Computed values

We ran strained cells' levels (r2SCAN, without spin-orbit coupling) on rhombohedral ordered Mg0.5Hg0.5Te (R3m, no. 160) and found that its deformation potential constant E1 for electrons is 4.1 eV.

We ran DFT (r2SCAN) on rhombohedral Zr3Co8Ga(10-11) surface (R3m, no. 160) and found that its surface energy γ is 2.19 J/m2.

We ran HSE06, on the structure from r2SCAN+U on monoclinic LiFeGe2O6 (C2/c, no. 15) and found that its high-frequency dielectric constant is 3.63.

We ran DFT (r2SCAN) on SrI4 (P-1) and found that its computed E_gap is 1.85 eV.

We ran Boltzmann equation in PET-MAD, on a structure that the potential relaxed and DFT didn't on tetragonal LiYCl4 (I41/a, no. 88) (temperature: 300) and found that its κC/(κP + κC) at 300 K (phonon BTE, ML potential) is 21.00 %, its proportion of heat-carrying phonon scattering due to 4-phonon interactions at 300 K (Peierls-Boltzmann equation, machine-learning force field) is 8.0 %, its phonon mean free path at which the normalized cumulative κL reaches 0.5 (BTE with an MLFF, T = 300 K) is 11.8 nm, its lattice contribution to the a-axis thermal conductivity at 300 K (MLFF + BTE) is 1.46 W/(m·K), its MLIP-based phonon thermal conductivity in the b direction at 300 K from Boltzmann transport theory is 1.46 W/(m·K) and its κph ∥ c (300 K, BTE, ML potential) is 1.45 W/(m·K).

When orthorhombic MgBe2Te3 (Cmc21, no. 36) is calculated with hybrid DFT (HSE06), the volume is 25.6 A^3/atom.

When monoclinic Rb2InTe2 (P21/c, no. 14) is calculated with r2SCAN+rVV10, the max. AOFM for longitudinal acoustic waves is 153.00 10⁻¹⁵ s³/kg, the largest Brillouin scattering figure of merit n⁷p²/ρv is 1223.4 10⁻⁹ m² s/kg and the pressure derivative of the average refractive index (dn/dP) is 32.65 10⁻³ per GPa.

We ran DFT (r2SCAN) on rhombohedral Tm3CrO6 (R-3, no. 148) (remark: 4f moments left out; the magnetic order is undecided) and found that its maximum on-site magnetic moment is 2.48 Bohr magnetons, its magnetisation μ0M is 0.27 T and its E(lowest non-FM order) − E(FM) is 0.0 meV per magnetic atom.

We ran r2SCAN+U on monoclinic NaCrSi2O6 (C2/c, no. 15) and found that its shear modulus G is 80 GPa and its elastic modulus is 200 GPa.

When triclinic Cr8O21 (P1, no. 1) is calculated with DFT (r2SCAN), the shear modulus G is 17 GPa and the elastic modulus is 42 GPa.

We ran r2SCAN0 on rhombohedral LuZnGaO4 (R3m, no. 160) and found that its total magnetic moment per atom is 0.00 μB per atom.

We ran PBEsol+DMFT at 600 K with no U on the anions on orthorhombic CsGdCoO3 (Cmcm, no. 63) and found that its photon energy at which an insulator's DMFT absorption coefficient reaches 5 μm⁻¹ is 3.3 eV, its DMFT-calculated linear absorption coefficient for 633 nm light is 0.0 per μm, its reflectivity at 633 nm (DMFT) is 12 %, its Eg (paramagnetic, DMFT optics) is 2.1 eV and its solar-weighted absorptance of the 200-nm-thick insulator film from dynamical mean-field theory is 8 %.

We ran Meep, on r2SCAN on tetragonal Zr2N (P42/mnm, no. 136) and found that its extinction ratio of the wire grid at 365 nm is 25.3 dB and its wire-grid polarizer transmittance at 365 nm is 65 %.

We ran Boltzmann equation in r2SCAN+U on trigonal ZnMnTeO6 (P-31c, no. 163) (remark: without scattering by spins) and found that its κ_lat anisotropy (most conductive over least conductive direction) at T = 300 K calculated with r2SCAN+U is 2.04, its lattice thermal conductivity along the least conductive direction at 300 K (r2SCAN+U) is 4.94 W/(m·K) and its r2SCAN+U BTE lattice thermal conductivity κ_lat at 300 K, averaged over x, y and z is 8.35 W/(m·K).

When orthorhombic Sc2Hf3Ge4 (Pnma, no. 62) is calculated with DFT (r2SCAN) (remark: the magnetic order is undecided), the maximum on-site magnetic moment is 0.14 Bohr magnetons, the magnetisation μ0M is 0.06 T, the Fermi-level spin polarization magnitude is 8 % and the E(lowest non-FM order) − E(FM) is 1 meV per magnetic atom.

When monoclinic Na2MnGeO4 (Pc, no. 7) is calculated with hybrid DFT (HSE06), the computed E_gap is 3.30 eV.

We ran r2SCAN+rVV10 on trigonal Ca2YSe3 (P-3m1, no. 164) and found that its total magnetic moment per atom is 0.00 μB per atom.

When Na3Ga3Te2O12 (Ia-3d) is calculated with r2SCANh, of the electrons alone, at long wavelengths, the birefringence δ is 0.000 and the refractive index is 1.792.

When monoclinic NdTa3O9 (P21/m, no. 11) is calculated with hybrid DFT (HSE06) (remark: 4f levels left out), the computed E_gap is 4.06 eV.

When orthorhombic In3PS3 (Cmc21, no. 36) is calculated with DFT (r2SCAN), the incompressibility is 36 GPa.

When orthorhombic ordered Mg0.4Hg0.2Zn0.4Se (Cmc21, no. 36) is calculated with r2SCAN+rVV10, the volume is 25.1 A^3/atom.

When rhombohedral Na2ZnIn3(12-32) surface (R-3m, no. 166) is calculated with DFT (r2SCAN), the surface energy γ is 0.45 J/m2.

When trigonal TlPb2Se3 (P-3m1, no. 164) is calculated with r2SCAN+rVV10, the total magnetic moment per atom is 0.00 μB per atom.

When rhombohedral Ba2PdGa (R3m, no. 160) is calculated with rev-vdW-DF2, the theoretical density is 5.04 g/cm³, the energy above the lowest-energy combination of other phases is 6 meV atom⁻¹ and the Fermi-level density of states is 1.10 per eV per atom.